Calculated properties

* wurtzite AlN (P63mc), vanadium (V, which isn't a vacancy) on Al's site, in its lowest form at each charge: DD-r²SCAN (remark: not checked against measurements) (2+/1+) level relative to the valence band maximum 1.64 eV, pressure coefficient of the energy separation from the VBM up to the (+2/+1) level 3 meV/GPa, shift per unit pressure of the (+2/+1) trap depth measured from the conduction band edge, E_C − E_T 41 meV/GPa
* zinc-blende ZnS (F-43m), C on Zn's site: G₀W₀@r²SCAN + r²SCAN relaxation energies (remark: the host's gap may be too narrow; not converged with the cell's size; not checked against measurements) (2+/1+) level relative to the valence band maximum 1.05 eV, (1+/0) level relative to the valence band maximum 1.91 eV, (0/1−) level relative to the valence band maximum 2.59 eV
* beta-gallia (C2/m), O-site N neighboring a Ga vacancy, on the Ga site with 4 O neighbours at a mean 1.84 Å and the O site with 3 Ga neighbours at a mean 1.91 Å, net spin 1 μB at charge +3 and 0 μB at charge +2, in a metastable form at charge +2: HSE06 hybrid DFT (remark: one charge is never the lowest (negative U); the same atoms are lower as another defect; it has rearranged away from the named sites) (3+/2+) level relative to the valence band maximum 1.83 eV, (3+/2+) level's depth below the conduction band minimum 2.38 eV
* ordered Mg₀.₂₅Zn₀.₇₅Se (P4̄3m), Ti interstitial, an ordered alloy: r²SCAN with HSE06 band edges (remark: a lower state may be missing; less sure for a partly filled d or f shell; the host's gap may be too narrow) (2+/1+) level relative to the valence band maximum 1.58 eV, (2+/1+) level's depth below the conduction band minimum 1.06 eV
* Aurivillius-phase SrBi2Ta2O9 (Cmc21), Ir on Bi's site: G₀W₀@r²SCAN + r²SCAN relaxation energies (remark: spin-orbit coupling matters here, and is left out; less sure for a partly filled d or f shell; an unsure finite-size correction; the carriers may be the host's own; a charge may not be stable; the host's gap is unsure; not converged with the cell's size; not checked against measurements) (6+/4+) level relative to the valence band maximum 0.67 eV
* 4H-silicon carbide, interstitial C neighboring an O interstitial, net spin 1 μB at charge -1 and 0 μB at charge -2: r2SCAN meta-GGA (remark: this method missed its lab check) (1−/2−) level relative to the valence band maximum 2.57 eV, (1−/2−) level's depth below the conduction band minimum 0.04 eV
* antimonselite (antimony(III) selenide), W interstitial: r²SCAN+rVV10 with HSE06 band edges (remark: a lower state may be missing; spin-orbit coupling matters here, and is left out; less sure for a partly filled d or f shell; a charge may not be stable) (5+/4+) level relative to the valence band maximum 0.54 eV, (5+/4+) level's depth below the conduction band minimum 0.87 eV, (4+/3+) level relative to the valence band maximum 0.62 eV, (4+/3+) level's depth below the conduction band minimum 0.79 eV, (1−/3−) level relative to the valence band maximum 1.15 eV, (1−/3−) level's depth below the conduction band minimum 0.26 eV
* bixbyite dysprosium(III) oxide, Dy-site Be, on the 8a site with 6 O neighbours at a mean 2.28 Å: r²SCAN with HSE06 band edges (remark: the host's gap may be too narrow; the carriers probably lie mostly on the host's atoms; this method missed its lab check; 4f levels left out) (3+/2+) level relative to the valence band maximum 0.73 eV, (3+/2+) level's depth below the conduction band minimum 4.72 eV
* 3R-molybdenum(IV) sulfide, Mo-site Rh: r²SCAN+rVV10 with HSE06 band edges (remark: less sure for a partly filled d or f shell; a charge may not be stable) (1−/2−) level relative to the valence band maximum 1.35 eV, (1−/2−) level's depth below the conduction band minimum 0.07 eV
* alpha-gallium(III) nitride, N-site F neighboring Ga-site Sc, in its lowest form at each charge: HSE06 hybrid DFT (remark: not checked against measurements) (2+/0) level relative to the valence band maximum 2.59 eV, pressure coefficient of the energy separation from the VBM up to the (+2/0) level -5 meV/GPa, shift per unit pressure of the (+2/0) trap depth measured from the conduction band edge, E_C − E_T 43 meV/GPa
* rutile TiO2 (P42/mnm), Sr on Ti's site: DD-RSH-CAM (0/2−) level relative to the valence band maximum 1.34 eV, (0/2−) level's depth below the conduction band minimum 2.77 eV
* diamond cubic silicon, C on a lattice site neighboring N on a lattice site, net spin 1 μB at charge 0 and 0 μB at charge -1: HSE06 hybrid DFT (0/1−) level relative to the valence band maximum 0.58 eV, (0/1−) level's depth below the conduction band minimum 0.56 eV
* Si replacing one Sn atom in isolated 1L puckered SnSe: r²SCAN+rVV10 (remark: one charge is never the lowest in HSE06 (negative U); such values missed their lab check) (1+/0) level relative to the valence band maximum 0.04 eV, (1+/0) level's depth below the conduction band minimum 1.35 eV, ε(+1/0) − E_vac -4.61 eV
* C-type scandium(III) oxide, Ru interstitial: G₀W₀@r²SCAN + r²SCAN relaxation energies (remark: a lower state may be missing; less sure for a partly filled d or f shell; an unsure finite-size correction; the host's gap may be too narrow; not converged with the cell's size; not checked against measurements) (3+/2+) level relative to the valence band maximum 1.62 eV
* alpha-quartz SiO2 (P3221), As on Si's site next to C on O's site, net spin 0 μB at charge +1 and 1 μB at charge 0: HISS (remark: it has rearranged away from the named sites; the same atoms are lower as another defect; this method missed its lab check) (1+/0) level relative to the valence band maximum 3.58 eV, (1+/0) level's depth below the conduction band minimum 5.39 eV
* ordered Sc₀.₁₂₅Al₀.₈₇₅N (Cm), Pd interstitial, an ordered alloy: HSE06 hybrid DFT (remark: a lower state may be missing; less sure for a partly filled d or f shell; a charge may not be stable; the carriers may be the host's own; the host's gap may be too narrow; this method missed its lab check) (4+/3+) level relative to the valence band maximum 0.38 eV, (4+/3+) level's depth below the conduction band minimum 4.97 eV
* Al₇BN₈ (Cm), Ru interstitial, an ordered alloy: r²SCAN with HSE06 band edges (remark: a lower state may be missing; less sure for a partly filled d or f shell; the carriers may be the host's own; a charge may not be stable; the host's gap may be too narrow) (1−/2−) level relative to the valence band maximum 4.63 eV, (1−/2−) level's depth below the conduction band minimum 0.46 eV
* rhombohedral perovskite lanthanum aluminum oxide, O-site Si: r²SCAN with HSE06 band edges (remark: r2SCAN misplaces the host's 4f levels; a charge may not be stable; the host's gap may be too narrow) (3+/2+) level relative to the valence band maximum 3.29 eV, (3+/2+) level's depth below the conduction band minimum 2.03 eV, (0/1−) level relative to the valence band maximum 4.05 eV, (0/1−) level's depth below the conduction band minimum 1.27 eV
* ferroelectric orthorhombic hafnium dioxide, Hf-site Mg neighboring Hf-site Y, in its lowest form at each charge: HSE06 hybrid DFT (remark: not checked against measurements) (0/1−) level relative to the valence band maximum 0.94 eV, pressure coefficient of the energy separation from the VBM up to the (0/-1) level -2 meV/GPa, shift per unit pressure of the (0/-1) trap depth measured from the conduction band edge, E_C − E_T 10 meV/GPa
* hexagonal lanthanum(III) oxide, La-site Al neighboring La-site Zr, in its lowest form at each charge: r2SCAN meta-GGA (remark: not checked against measurements) (1+/1−) level relative to the valence band maximum 3.89 eV, pressure coefficient of the energy separation from the VBM up to the (+1/-1) level 6 meV/GPa, shift per unit pressure of the (+1/-1) trap depth measured from the conduction band edge, E_C − E_T -4 meV/GPa
* rutile SnO2 (P42/mnm), Sc on Sn's site, net spin 1 μB at charge 0 and 0 μB at charge -1: r2SCAN meta-GGA (remark: depends on the cell's size; this method missed its lab check) (0/1−) level relative to the valence band maximum 0.11 eV, (0/1−) level's depth below the conduction band minimum 1.67 eV
* α-aluminium oxide (R3̄c), Al-site Hf neighboring O-site N, in its lowest form at each charge: r2SCAN meta-GGA (remark: not checked against measurements) (1+/0) level relative to the valence band maximum 1.44 eV, pressure coefficient of the energy separation from the VBM up to the (+1/0) level 0 meV/GPa, shift per unit pressure of the (+1/0) trap depth measured from the conduction band edge, E_C − E_T 50 meV/GPa
* additional nickel atom in an amorphous SiOCN matrix containing 11% hydrogen, mean over cells' lowest sites: HSE06 on r²SCAN geometries (remark: not checked against measurements; the glass is a bond-switching model) (2+/1+) level relative to the valence band maximum 1.13 eV, (1+/0) level relative to the valence band maximum 2.42 eV
* ordered Hf₀.₅Zr₀.₅O₂ (Cmmm), Pd interstitial: DD-RSH-CAM (remark: a lower state may be missing; less sure for a partly filled d or f shell; this method missed its lab check) (1+/0) level relative to the valence band maximum 3.88 eV, (1+/0) level's depth below the conduction band minimum 2.64 eV, (0/2−) level relative to the valence band maximum 5.62 eV, (0/2−) level's depth below the conduction band minimum 0.90 eV